First-principles data

1. GaSnTaS5 (P1): r2SCAN+rVV10 calculated bandgap 0.00 eV
2. Sc2Te (P6_3/mmc): HSE06 calculated bandgap 0.00 eV
3. Sc2SnO5 (P-1): r2SCAN+rVV10 calculated bandgap 3.57 eV
4. W3Se5S5 (P1): HSE06 calculated bandgap 2.08 eV
5. Rh3F4 (R-3): r2SCAN calculated bandgap 0.48 eV
6. Ra4Bi2O9 (P-1): HSE06 calculated bandgap 1.93 eV
7. NiInO3 (R3): HSE06 calculated bandgap 2.00 eV
8. AuF4 (Fdd2): HSE06 calculated bandgap 1.98 eV
9. YAlB2O6 (C2/c): r2SCAN0 calculated bandgap 9.06 eV
10. Sc2GaTiO5 (Cm): r2SCAN+U calculated bandgap 0.00 eV
11. InZr2SiN5 (Cm): r2SCAN calculated bandgap 1.99 eV
12. Ta3V (Pmm2): r2SCAN calculated bandgap 0.00 eV